Computed values

MS-PBEl gives Ti3In (space group Pmmn) (remark: doubtful: it includes the strain energy of another functional's geometry) an enthalpy of formation of -0.18 eV atom⁻¹.

LDA gives the neutral In vacancy (site 8 of 8) in monoclinic In4P3As (space group Pm, No. 6) (32-atom simulation cell, with respect to the elemental phases) (remark: doubtful: it includes the strain energy of another functional's geometry) a defect formation enthalpy ΔHf of 3.87 eV.

LDA predicts that orthorhombic HfSe5 (space group Cmcm, No. 63) has a theoretical energy separation between the highest filled and lowest empty states of 0.000 eV.

PBEsol gives tetragonal AlPdBaSi2 (space group I-4m2, No. 119) a cell volume per atom of 19.5 A^3/atom.

r²SCAN gives the neutral S vacancy (site 2 of 3) in a sheet of Sn2V2S3Se5 (supercell size: 36 atoms) a work function φ of 5.59 eV.

SCAN gives a Br atom occupying an I lattice site (next to 2 Mg and 1 Sr) in a sheet of Mg2SrI6 (site fraction 1/18) an ionisation energy of 6.84 eV.

HSE06 gives rhombohedral NiCoMo2Si2 (space group R3m, No. 160) a theoretical bandgap of 0.00 eV.

TM predicts that neutral Cu at an interstitial site in orthorhombic Rb2As3 (space group Fmmm, No. 69) (supercell size: 30 atoms, chemical potential limit: Rb-rich) (remark: doubtful: it includes the strain energy of another functional's geometry) has a defect formation enthalpy ΔHf of 1.57 eV.

EAM (force field) gives monoclinic MoWTa3 (space group C2/m, No. 12) a lowest ω_opt(Γ) (< 0 if imaginary) of 88.95 cm⁻¹.

HSE12s gives a (11-20) slab of rhombohedral RbBrF2 (space group R-3m, No. 166) (4.6 Å thick) a theoretical bandgap of 5.39 eV.

r²SCAN predicts that a (110) slab of cubic AuPdCa2 (space group Fm-3m, No. 225) (5.0 Å thick) (remark: doubtful) has a near-Fermi-level density of states (DOS, window half-width ≈ 0.2 eV) of 0.438 states/eV per atom.

HSE06 gives an Y atom occupying a Ba lattice site in tetragonal Al7ZnBa2 (space group P-4m2, No. 115) (site fraction 1/8) (remark: doubtful: it includes the strain energy of another functional's geometry) a ΔE_sub of -0.03 eV.